First-principles data

formula; space group; system; theory; remark; surface energy [J/m²]
hexagonal Ti2CuAl3; P6_3/mmc, hexagonal; (10-10) surface plane, 13.3 Å film; r²SCAN; -; 1.83
monoclinic rubidium ozonide; P2_1/c, monoclinic; (001) surface plane, 3.7 Å film; GGA-PBEsol; -; 0.12
monoclinic RhCu5; C2/m, monoclinic; (010) surface plane, 5.4 Å film; HSE; doubtful: it includes the strain energy of another functional's geometry; 1.61
tetragonal BaSrBiF2; I4mm, tetragonal; (100) surface plane, 8.2 Å film; DFT-LDA; doubtful: it includes the strain energy of another functional's geometry; 0.66
tetragonal Sr2Ca2SbBiO; I4mm, tetragonal; (100) surface plane, 7.1 Å film; vdW-DF3-opt2; doubtful: it includes the strain energy of another functional's geometry; 1.02
tetragonal YRu2Ge2; I4/mmm, tetragonal; (100) surface plane, 4.2 Å film; HSE; doubtful: it includes the strain energy of another functional's geometry; 2.06
rhombohedral BaNiGa2; R-3m, rhombohedral; (11-20) surface plane, 10.4 Å film; HSE; doubtful: it includes the strain energy of another functional's geometry; 0.80
tetragonal BaZnBiSb; I4/mmm, tetragonal; (100) surface plane, 11.3 Å film; GGA-PBEsol; -; 0.62
hexagonal Ir3Ni; P-6m2, hexagonal; (11-20) surface plane, 8.1 Å film; BLYP; doubtful: it includes the strain energy of another functional's geometry; 2.41
cubic TaW; Fd-3m, cubic; (311) surface plane, 5.8 Å film; r²SCAN+rVV10; -; 3.99
CaPdAgZn; R3m; (11-20) surface, 8.8 Å film; GGA-PBEsol; -; 1.03
hexagonal ScAuIn; P6_3/mmc, hexagonal; (10-10) surface plane, 12.4 Å film; r²SCAN; -; 1.32
monoclinic In2AlBSb4; Cm, monoclinic; (010) surface plane, 8.6 Å film; GGA-PBEsol; -; 0.36
orthorhombic ZrInSn; Cmcm, orthorhombic; (001) surface plane, 6.2 Å film; HSE; doubtful: it includes the strain energy of another functional's geometry; 1.23
trigonal RbMnVCl6; P312, trigonal; (11-20) surface plane, 9.5 Å film; SevenNet-l3i5 (machine-learned potential); doubtful: the cells may differ in a second way, such as a distortion that only some of them made, so their differences needn't come from the stated change; 0.15
tetragonal ZrW4Mo5; P4/mmm, tetragonal; (110) surface plane, 6.7 Å film; PET-MAD-S 1.6 (machine-learned potential); -; 3.04